First-principles data

L10 PdZn (space group P4/mmm) by PBEsol (remark: not checked against measurements) → ballistic conductance per area (across the (001) plane) 0.938 ×10¹⁵ S/m², ballistic conductance per area (across the (100) plane) 0.630 ×10¹⁵ S/m², ballistic conductance per area (across the (110) plane) 0.539 ×10¹⁵ S/m², ballistic conductance per area (across the (101) plane) 0.705 ×10¹⁵ S/m², ballistic conductance per area (across the (111) plane) 0.665 ×10¹⁵ S/m², ballistic conductance per area (mean over all planes) 0.692 ×10¹⁵ S/m²
AlMe3 adsorbed on a free monolayer of MoS2, with one top S in 16 missing, undissociated, 0.72 molecules/nm² by RPA@PBEsol//r2SCAN+rVV10 (remark: not checked against measurements; counts from the monomer, though the vapour can be largely dimers) → adsorption energy (negative if bound) -0.48 eV
rutile cell of 12 TiO$_2$ formula units with 2 Ti replaced with La and 1 O atom removed, lowest-energy configuration in the search, zero-stress geometry, symmetry P1, a ≤ b along the parent rutile axes by PBEsol on r2SCAN+rVV10 geometries (remark: not checked against measurements; the rutile cell is probably only metastable; the rutile cell is partly reconstructed; the rutile cell can't hold a distortion that may lower it) → mean Born effective charge of Ti along a 5.20 e, mean Born effective charge of Ti along b 5.74 e, mean Born effective charge of Ti along c 5.80 e, mean Born effective charge of La along a 4.49 e, mean Born effective charge of La along b 4.07 e, mean Born effective charge of La along c 5.24 e
dissociation of adsorbed CH$_3$C(CH$_2$)OH into adsorbed CH$_3$C(CH)OH and H on the Al/Co-terminated CoAl(110) surface by optB88-vdW//rev-vdW-DF2 (remark: the same calculation in rev-vdW-DF2 missed its lab check) → activation barrier from the adsorbed reactant 0.26 eV, energy of the transition state relative to the gas-phase reactant -1.18 eV
N_O in amorphous Ga-Zn oxide (Ga:Zn = 5:1), at an O site with original bond lengths of 1.81 and 1.84 Å (Ga–O) and 2.08 Å (Zn–O) by DD-PBE0 (remark: a learned potential made the glass; not checked against measurements, and a related check on crystals missed; one site in one model) → transition level below conduction band (+1/-1) 2.20 eV, transition level above valence band (+1/-1) 2.48 eV
the gas-phase dissociative electron attachment e⁻ + Ru(allyl)Cl(CO) → Ru(allyl)(CO) + Cl⁻ by B2GP-PLYP-D3(BJ)//ωB97X-D3(BJ) (remark: not checked against measurements) → thermochemical threshold energy at 0 K 0.61 eV
gas-phase ion-pair formation e⁻ + SiCl2(OSiMe3) → SiCl(OSiMe3)⁺ + Cl⁻ + e⁻ by r2SCAN-D4//ωB97X-D3(BJ) (remark: not checked against measurements) → thermochemical threshold energy at 0 K 7.93 eV
low-density a-InGaZnO$_4$ (ρ = 5.53 g/cm³), O atom (bonded to 1 In, 1 Ga and 1 Zn; 3.60 Å from the defect) at an O vacancy holding two H (charge +2; as one H on metal and a hydroxyl; the missing O was bonded to 1 Ga and 2 Zn; nearest metals Ga at 2.1 Å, Zn at 2.2 Å, Zn at 2.5 Å, Zn at 3.3 Å and Ga at 3.9 Å) by LAK on r2SCAN geometries (remark: such values missed their lab check; a learned potential made the glass) → quadrupole coupling C_Q of ¹⁷O 5.14 MHz